Calculated properties

Cr$_{2}$F$_{8}$Pd in P-1, triclinic
functional: r²SCAN+U
density: 4.14 g/cm³
energy above competing phases: 31 meV/atom

FeMo$_{4}$Re$_{2}$Ta$_{3}$ in P4/mmm, tetragonal
functional: phonons alone in PBEsol, with the spins held in order, at 300 K
phonon-limited resistivity at 300 K: 13.68 μΩ cm
phonon-limited mean free path of electrons at 300 K: 13.3 nm

Ca$_{2}$FeO$_{6}$Os in R32, rhombohedral
functional: r²SCAN+U
formation energy: -2.28 eV per atom

Ba2CeS4 in Pbam, (111) surface
functional: r²SCAN+rVV10
ionization potential: 4.88 eV

Ga$_{4}$S$_{7}$Zn in C2, monoclinic
functional: DFT-r2SCAN
formation energy: -0.86 eV per atom

perovskite F$_{3}$MnNa
functional: r²SCAN+U
shear modulus: 29 GPa
Young's modulus: 75 GPa

La$_{6}$NaPb in P4/mmm, tetragonal
functional: DFT-PBEsol
net magnetic moment: 0.00 μB per atom

K$_{2}$NaNi$_{3}$O$_{6}$ in P-1, triclinic, temperature: 300
functional: Boltzmann equation in PET-OMat, on a structure that the potential relaxed and DFT didn't
mean lattice thermal conductivity at 300 K by the Boltzmann equation in a learned potential: 2.00 W/(m K)
lattice thermal conductivity in its best direction at 300 K by the Boltzmann equation in a learned potential: 4.18 W/(m K)
lattice thermal conductivity in its worst direction at 300 K by the Boltzmann equation in a learned potential: 0.72 W/(m K)
ratio of the best direction's lattice thermal conductivity to the worst's at 300 K by the Boltzmann equation in a learned potential: 5.82
mean lattice thermal conductivity with one isotope of each element at 300 K by the Boltzmann equation in a learned potential: 2.01 W/(m K)
mean width of the phonons, as a share of their frequency, at 300 K by the Boltzmann equation in a learned potential: 3.40 %